When TaNb<sub>3</sub>Mo<sub>4</sub> in Pmmm, no. 47 (+0.8% uniaxial strain parallel to [010]) is calculated with HSE06, the theoretical band gap is 0.00 eV. We ran PBEsol on AuAsS<sub>2</sub> in P-1, no. 2 and found that its theoretical band gap is 0.50 eV.